Relaxed structures from a DFT study of these cases:
- the reaction Al(acnac)2* + F* + Hacnac(g) → Al(acnac)3* + HF(g) (acnac = 4-iminopent-2-en-2-olate) at a top Al atom (originally bonded to 6 F) on α-AlF3(01-12) at its sixfold site
- the reaction Al(acnac)3* → Al vacancy + Al(acnac)3(g) (acnac = 4-iminopent-2-en-2-olate) at a top Al atom (originally bonded to 6 F) on α-AlF3(01-12) at its sixfold site
- the reaction Al* + 3 F* → Al vacancy + AlF3(g) at a top Al atom (originally bonded to 6 F) on α-AlF3(01-12) at its sixfold site
- the reaction Al* + 3 F* + 3 Hacnac(g) → Al vacancy + Al(acnac)3(g) + 3 HF(g) (acnac = 4-iminopent-2-en-2-olate) at a top Al atom (originally bonded to 6 F) on α-AlF3(01-12) at its sixfold site
- the vacancy left by removing a top Al atom (originally bonded to 6 F) and 3 F on α-AlF3(01-12) at its sixfold site
- the etch reaction AlF3(s) + 3 Hacnac(g) → Al(acnac)3(g) + 3 HF(g) (acnac = 4-iminopent-2-en-2-olate) of bulk AlF3 (R-3c)
- a top Al atom (originally bonded to 6 F) carrying 2 acnac (the surface has 2 F fewer; acnac = 4-iminopent-2-en-2-olate) on α-AlF3(01-12) at its sixfold site
- a top Al atom (originally bonded to 6 F) carrying 3 acnac (the surface has 3 F fewer; acnac = 4-iminopent-2-en-2-olate) on α-AlF3(01-12) at its sixfold site

They can include metastable forms and reference structures, such as a clean host or a free molecule. Learned potentials proposed many of the starting structures, and made any amorphous part.

A slab (Al48C15F141H24N3O3), relaxed in r2SCAN+rVV10 with the first 56 atoms held:
234
Lattice="13.872 0 0 0.5614 13.8607 0 0 0 30" pbc="T T F"
F 6.68 0.451 6
F 13.616 0.451 6.001
F 3.353 3.916 6
F 10.285 3.914 6.001
F 6.958 7.379 6.001
F 13.898 7.383 6
F 3.633 10.847 6
F 10.57 10.849 6
F 1.965 0.369 7.363
F 8.901 0.369 7.363
F 3.991 1.794 7.396
F 10.927 1.794 7.397
F 5.574 3.834 7.363
F 12.509 3.834 7.362
F 0.663 5.26 7.395
F 7.6 5.259 7.396
F 2.246 7.3 7.363
F 9.181 7.299 7.362
F 4.272 8.725 7.396
F 11.207 8.725 7.395
F 5.854 10.765 7.363
F 12.791 10.765 7.363
F 0.944 12.19 7.396
F 7.88 12.19 7.396
Al 0.153 0.141 7.579
Al 7.089 0.141 7.579
Al 3.762 3.606 7.579
Al 10.697 3.606 7.58
Al 0.434 7.072 7.579
Al 7.37 7.071 7.579
Al 4.042 10.536 7.579
Al 10.978 10.537 7.579
Al 3.605 0.18 7.966
Al 10.541 0.18 7.967
Al 0.277 3.646 7.966
Al 7.214 3.645 7.967
Al 3.886 7.111 7.966
Al 10.822 7.111 7.965
Al 0.559 10.576 7.966
Al 7.494 10.576 7.966
F 6.93 1.913 8.076
F 13.866 1.913 8.076
F 2.002 3.298 8.083
F 8.938 3.297 8.086
F 3.603 5.378 8.076
F 10.539 5.378 8.075
F 5.611 6.763 8.085
F 12.546 6.763 8.082
F 7.211 8.843 8.075
F 14.147 8.843 8.077
F 2.283 10.227 8.084
F 9.219 10.228 8.083
F 3.883 12.308 8.076
F 10.819 12.308 8.077
F 5.891 13.693 8.084
F 12.827 13.693 8.084
F 4.153 3.342 9.413
F 0.812 6.801 9.417
F 7.745 6.794 9.415
F 11.345 10.249 9.418
F 4.414 10.256 9.404
F 8.021 13.748 9.444
F 11.06 3.385 9.48
F 1.104 13.754 9.457
F 3.307 0.629 9.61
F 10.278 0.586 9.63
F 6.928 4.068 9.62
F 13.842 4.064 9.613
F 3.556 7.543 9.612
F 10.501 7.495 9.624
F 7.142 11.024 9.592
F 14.076 11.009 9.603
F 2.141 4.074 10.84
F 7.845 8.946 10.818
F 2.379 10.984 10.823
F 9.32 10.998 10.848
F 4.549 12.414 10.839
F 11.511 12.377 10.822
F 5.49 0.613 10.915
F 12.441 0.614 10.907
F 0.711 2.012 10.941
F 7.616 2.018 10.917
F 4.268 5.501 10.881
F 5.715 7.534 10.871
F 12.658 7.527 10.868
F 0.92 8.951 10.861
F 9.087 4.072 10.975
Al 3.886 3.75 11.118
F 11.198 5.48 11.05
Al 0.535 7.21 11.121
Al 7.475 7.21 11.117
Al 4.13 10.685 11.098
Al 11.073 10.692 11.134
Al 0.284 0.283 11.218
Al 7.253 0.272 11.2
Al 3.768 0.289 11.318
Al 0.431 3.746 11.334
Al 10.833 3.703 11.26
Al 4.005 7.226 11.344
Al 0.659 10.686 11.315
Al 7.602 10.679 11.29
Al 10.735 0.233 11.414
Al 7.364 3.746 11.353
Al 10.943 7.231 11.367
F 10.446 1.996 11.641
F 3.508 2.052 11.617
F 5.595 3.442 11.602
F 12.579 3.401 11.622
F 7.092 5.519 11.602
F 14.047 5.514 11.607
F 2.254 6.907 11.617
F 9.185 6.924 11.637
F 3.751 8.99 11.609
F 10.674 9.002 11.589
F 12.787 10.349 11.623
F 5.84 10.356 11.577
F 7.363 12.424 11.611
F 14.331 12.433 11.624
F 2.584 13.811 11.628
F 9.52 13.765 11.598
F 3.555 4.243 12.846
F 7.144 7.682 12.848
F 3.747 11.164 12.824
F 14.099 7.691 12.86
F 10.707 11.159 12.905
F 7.042 0.705 12.962
F 13.897 0.722 13.024
F 0.891 3.508 13.044
F 10.615 4.02 13.036
F 7.987 10.297 12.98
F 1.051 10.387 13.037
F 11.741 13.693 13.022
F 4.784 13.834 13.012
F 7.711 3.502 13.07
F 4.365 6.993 13.089
F 11.352 7.144 13.098
F 2.287 0.721 14.248
F 5.916 11.055 14.184
F 8.133 12.451 14.206
F 4.364 2.19 14.348
F 12.836 11.145 14.325
F 1.038 12.569 14.29
F 12.739 4.135 14.361
F 5.719 4.189 14.366
F 0.957 5.655 14.393
F 7.859 5.65 14.421
F 9.192 0.605 14.491
Al 4 3.916 14.472
Al 0.622 7.385 14.502
Al 7.549 7.363 14.489
F 2.363 7.629 14.493
F 9.283 7.674 14.497
F 4.462 9.122 14.497
Al 4.188 10.854 14.453
F 11.426 9.19 14.63
Al 11.08 10.94 14.581
Al 7.426 0.335 14.685
Al 0.612 0.451 14.701
F 11.197 2.029 14.678
Al 7.651 10.784 14.715
Al 4.007 0.45 14.777
Al 0.59 3.889 14.824
Al 10.996 3.854 14.814
Al 0.726 10.846 14.799
Al 7.476 3.872 14.865
F 10.734 5.646 14.945
Al 4.13 7.343 14.932
Al 11.062 7.389 14.925
F 5.703 0.032 15.009
F 0.216 2.116 15.093
F 7.185 2.076 15.095
F 2.393 3.53 15.065
F 9.236 3.628 15.077
F 3.811 5.544 15.121
F 5.923 7.031 15.089
F 12.892 7.063 15.134
F 7.335 9.011 15.055
F 0.458 9.051 15.08
F 9.421 10.517 15.057
F 2.548 10.609 15.079
F 4.135 12.49 15.107
Al 10.491 0.754 15.725
N 11.112 12.395 15.967
H 12.131 12.372 16.084
F 7.187 11.137 16.302
H 2.618 13.35 16.263
F 3.762 0.825 16.408
F 14.256 11.218 16.412
O 8.433 13.639 16.39
N 1.705 13.762 16.428
F 0.415 4.32 16.456
F 7.088 4.28 16.453
F 3.882 7.703 16.546
O 12.111 0.568 16.587
F 10.828 7.666 16.576
N 11.564 3.889 16.66
H 12.536 4.202 16.698
O 9.608 1.719 16.882
C 10.64 11.862 17.205
H 11.623 9.968 17.311
C 8.335 12.897 17.39
H 7.079 1.81 17.629
C 9.073 2.571 17.707
H 6.308 13.458 17.737
C 1.486 13.696 17.711
C 10.95 4.205 17.769
C 9.432 12.076 17.802
C 12.381 0.516 17.871
C 11.584 10.912 17.873
H 12.602 11.305 17.884
C 9.654 3.747 18.108
H 3.546 13.323 18.158
C 7.115 12.939 18.25
C 13.621 0.223 18.379
C 7.8 2.154 18.367
H 11.36 6.141 18.482
H 6.812 11.925 18.503
H 2.433 11.986 18.517
H 12.725 5.036 18.639
C 2.561 13.073 18.553
H 10.391 0.221 18.653
C 11.642 5.114 18.741
H 9.261 11.516 18.712
C 11.308 0.758 18.891
H 11.059 1.819 18.933
H 7.365 2.975 18.93
H 9.129 4.298 18.876
H 11.26 10.669 18.882
H 8.016 1.327 19.051
H 7.344 13.462 19.182
H 13.678 0.181 19.456
H 2.493 13.386 19.592
H 11.347 4.922 19.771
H 11.654 0.446 19.873
